First-principles data

When H at an interstitial site in cubic spinel Zn₂GeO₄ is calculated with derived from HSE06, and from a hydrogen-like model (on r2SCAN's band mass), and from the study of a defect (r2SCAN, against HSE06's band edges), the formation energy of H⁺ with the Fermi level at the H donor level is 2.09 eV.
When interstitial H in BaTm2O4 in Cmcm is calculated with derived from HSE06, and from the study of a defect (r2SCAN, against HSE06's band edges) (remark: 4f levels left out), the formation energy of H⁺ with the Fermi level at the H donor level is 1.43 eV.
We ran derived from HSE06, and from the study of a defect (r2SCAN, against HSE06's band edges) on interstitial H in BaHfGe3O9 in P-6c2 and found that its formation energy of H⁺ with the Fermi level at the H donor level is 1.62 eV.
When H at an interstitial site in InAlO₃ in Pnma, No. 62 is calculated with derived from HSE06, and from a hydrogen-like model (on r2SCAN's band mass), and from the study of a defect (r2SCAN, against HSE06's band edges), the formation energy of H⁺ with the Fermi level at the H donor level is 2.68 eV.